Computed values

| Compound | Space group | System | Method | Remark | ⁵⁹Co nuclear quadrupole coupling constant [MHz] | Asymmetry parameter η |
|---|---|---|---|---|---|---|
| 4H-SiC | P63mc | Co on Si's site, 4H polytype, charge -1, spin 2, on the hexagonal site of Si, about Cs symmetry, nucleus: Co with 4 C at 1.98 to 2.00 Å, part of the defect and with the most spin | DFT-HSE06 | not checked against measurements; the ground state is unsure; rough, as it's sensitive to the k-mesh | 185 | 0.00 |